{"formula": "bare amorphous HfO2", "case": "recoil ejection of O from the surface, PKA: O with 3 O–Hf bonds to the surface, depth from topmost atom: 1.21 Å, direction: outward normal, cell: 1.19 nm², temperature: 0 K", "xc": "HSE06 on r2SCAN geometries", "remark": "not checked against measurements; a learned potential made the glass", "unrelaxed binding energy of O (cost of removal as a neutral atom, all atoms fixed) [eV]": 9.32}